DFT results

[r²SCAN+rVV10] Fm-3m TaN(100) on P63/mmc BN(0001): shortest interatomic distance across the interface = 2.77 angstrom, interface dipole potential step ΔV = 0.979 eV
[r²SCAN+rVV10] cubic Fe(110) on a TiSi2(010) (Cmcm) substrate: shortest interatomic distance across the interface = 2.26 angstrom
[r²SCAN+rVV10] fcc Ag(110) on a monoclinic MgWO4(110) substrate, coincidence cell 3: shortest interatomic distance across the interface = 2.39 angstrom, interface dipole potential step ΔV = -0.892 eV
[r²SCAN+rVV10] cubic ScPt3(111) on a hexagonal LiO(0001) substrate: shortest interatomic distance across the interface = 1.92 angstrom, interface dipole potential step ΔV = 2.01 eV
[r²SCAN+rVV10] orthorhombic CuTe(001) on an orthorhombic GeAsSe(001) substrate: shortest interatomic distance across the interface = 3.71 angstrom, interface dipole potential step ΔV = -0.130 eV
[r²SCAN+rVV10] L12 NbIr3(110) on a tetragonal ScVO4(101) substrate: shortest interatomic distance across the interface = 2.03 angstrom, interface dipole potential step ΔV = 0.372 eV
[r²SCAN+rVV10] tetragonal NbAs(101) on a cubic GaSb(110) substrate: shortest interatomic distance across the interface = 2.56 angstrom, interface dipole potential step ΔV = 0.329 eV
[r²SCAN+rVV10] tetragonal MoO2(001) on a PbFCl-type CaHBr(001) substrate, coincidence cell 2: shortest interatomic distance across the interface = 3.15 angstrom, interface dipole potential step ΔV = 0.387 eV